{"formula": "C3A", "sg": "No. 139", "case": "antisite aluminum on the calcium sublattice, site 2a at 0 0 0", "xc": "HSE06", "(0/+) donor level above the valence band [eV]": 3.77, "(0/+) donor level below the conduction band [eV]": 0.44}
{"formula": "Na2(NH3)2B12H12", "sg": "No. 164", "case": "(10-10) slab, outermost layer H, subsurface H and NaN", "xc": "r2SCAN+rVV10", "direction-averaged surface stress (tensile positive) [N/m]": 0.0}
{"formula": "clinoenstatite (magnesium metasilicate)", "sg": "No. 14", "case": "magnesium-site vacancy, site 4e at 0.24 0.01 0.46", "xc": "HSE06", "free-to-bound emission linewidth at 300 K (electron capture in charge state -1) [eV]": 0.86}
{"formula": "zirconium(IV) oxide", "sg": "No. 29", "case": "cerium atom occupying a zirconium lattice site, in the growth that favours it most", "xc": "r2SCAN with HSE06 band edges", "remark": "further charges may be stable", "formation energy in the 0 charge state with the Fermi level at the valence band maximum [eV]": 0.66, "formation energy in the -1 charge state with the Fermi level at the valence band maximum [eV]": 4.34}